{"compound": "PtPd3Ga4", "space_group": "R3, no. 146", "system": "In substituting for Ga (next to 6 Ga, 6 Pd and 1 Pt), 1 of 16 replaced", "method": "r2SCAN+SOC", "remark": "doubtful: it includes the strain energy of another functional's geometry", "energy of substitution [eV]": 0.45}
{"compound": "LiAlP2S6", "system": "Te substituting for P in a sheet, 1 in 8", "method": "SevenNet-l3i5+D3(BJ) (machine-learned potential)", "energy of substitution [eV]": 2.28}
{"compound": "Ca2Al2O5 (dicalcium aluminate)", "space_group": "Ima2, no. 46", "system": "Ge substituting for Al (4-fold site), 1 of 8 replaced", "method": "HSE06", "energy of substitution [eV]": 5.39}
{"compound": "chalcopyrite ZnSnAs2", "space_group": "I-42d", "system": "Mg substituting for Sn, 1 in 8", "method": "SevenNet-l3i5 (machine-learned potential)", "energy of substitution [eV]": -0.27}
{"compound": "Ag5Pb2O6", "space_group": "P-31m, no. 162", "system": "Fe substituting for Ag (3-fold site), 1 of 10 replaced", "method": "HSE06", "remark": "doubtful: it includes the strain energy of another functional's geometry", "energy of substitution [eV]": -2.57}
{"compound": "LaRuPdSi2", "space_group": "I-4m2, no. 119", "system": "Ba substituting for La, 1 of 9 replaced", "method": "LDA", "remark": "doubtful: it includes the strain energy of another functional's geometry", "energy of substitution [eV]": 1.56}
{"compound": "BaIrGe", "space_group": "P4/nmm, no. 129", "system": "Si substituting for Ge, 1 of 16 replaced", "method": "PET-MAD-S 1.6 (machine-learned potential)", "energy of substitution [eV]": -0.50}
{"compound": "Li4OsH6", "space_group": "R-3c, no. 167", "system": "Ir substituting for Os, 1 of 4 replaced", "method": "r2SCAN", "energy of substitution [eV]": 0.57}